Simulation summary

| Formula | Theory | Remark | Valence offset (film less substrate) [eV] | Conduction offset (film less substrate) [eV] | experiment |
|---|---|---|---|---|---|
| C2/c BiVO4(010) on C2221 Y3TaO7(010) | r2SCAN+rVV10 with HSE06 band edges | - | -0.702 | -2.63 | - |
| BaZrO3(100)/Zn3P2(001) heterointerface | r2SCAN+rVV10 with HSE06 band edges | - | -3.39 | 0.116 | - |
| SiO2(101) (P4_12_12)/Si(111) heterointerface | r2SCAN+rVV10 with HSE06 band edges | - | -3.91 | 2.53 | the interface of Si with SiO2 (amorphous): conduction band offset = 3.2 eV (SiO2's edge is the higher, film, tunnelling barrier from n+ poly-Si gate); the interface of SiO2 with Si: valence band offset = 4.8 eV (Si's edge is the higher, amorphous SiO2 film) |
| TiNb3O6(11-20)/LaNbO4(110) heterointerface, fit 2 | r2SCAN+rVV10 with HSE06 band edges | - | 1.24 | -2.67 | - |
| ScNiBi(110)/AlSb(110) heterointerface | r2SCAN+rVV10 with HSE06 band edges | - | 1.14 | -0.212 | - |
| Ca4Bi2O(001)/trigonal SiO2(01-11) heterointerface | r2SCAN+rVV10 with HSE06 band edges | - | 5.42 | -1.53 | - |
| tetragonal PbTiO3(100)/KrF2(112) heterointerface, fit 2 | r2SCAN+rVV10 with HSE06 band edges | - | 1.07 | -0.721 | - |
| I41/a CaWO4(001) on Fd-3m Si(100) | r2SCAN+rVV10 with HSE06 band edges | - | -5.06 | -0.594 | - |
| Ca4As2O(001)/Lu2O3(100) heterointerface | r2SCAN+rVV10 with HSE06 band edges | - | 3.70 | -0.157 | - |
| Cs2HgO2(001)/cubic SrZrO3(100) heterointerface, fit 4 | r2SCAN+rVV10 with HSE06 band edges | - | 0.992 | -0.449 | - |
| GdScO3(110)/hexagonal MoS2(0001) heterointerface | r2SCAN+rVV10 with HSE06 band edges | 4f levels left out | -0.476 | 4.36 | - |
| ZnSe(110)/MgGeP2(101) heterointerface, fit 2 | r2SCAN+rVV10 with HSE06 band edges | - | -0.207 | 0.0493 | - |
| GaSb(100)/YNiSb(100) heterointerface, fit 3 | r2SCAN+rVV10 with HSE06 band edges | - | 0.206 | 0.419 | - |
| CeO2(111)/ZnO(0001)A heterointerface | r2SCAN+rVV10 with HSE06 band edges | - | -0.376 | 0.579 | - |
| SrSiO3(100)/Cu2ZnGeS4(110) heterointerface, fit 2 | r2SCAN+rVV10 with HSE06 band edges | - | -1.98 | 2.82 | - |
| Fd-3m Ge(110) on P3121 BaZnO2(10-12), fit 2 | r2SCAN+rVV10 with HSE06 band edges | - | 2.63 | -0.681 | - |